DFT results

At the r²SCAN+rVV10 level, wurtzite-structure Al<sub>0.75</sub>Sc<sub>0.25</sub>N with 2.08% of its cation sites occupied by B (stress-free, one quasi-random Al35Sc12BN48 cell) shows an average Born dynamical charge of N transverse to the c axis of -2.70 e and a mean c-axis Born effective charge of N of -2.86 e.
At the r²SCAN+rVV10 level, wurtzite GaN with Be on 16.7% of the cation sites and Zr on 16.7% of the cation sites (stress-free, one quasi-random Ga32Be8Zr8N48 cell) shows an average Born dynamical charge of N transverse to the c axis of -2.75 e and a mean c-axis Born effective charge of N of -2.94 e.
At the r²SCAN+rVV10 level, wurtzite-structure Al<sub>0.67</sub>Sc<sub>0.33</sub>N with 12.5% of its cation sites occupied by Lu (stress-free, one quasi-random Al26Sc16Lu6N48 cell) shows an average Born dynamical charge of N transverse to the c axis of -2.82 e and a mean c-axis Born effective charge of N of -3.01 e.
At the r²SCAN+rVV10 level, wurtzite GaN with Zn on 4.17% of the cation sites and Hf on 4.17% of the cation sites (stress-free, one quasi-random Ga44Zn2Hf2N48 cell) shows an average Born dynamical charge of N transverse to the c axis of -2.65 e and a mean c-axis Born effective charge of N of -2.80 e.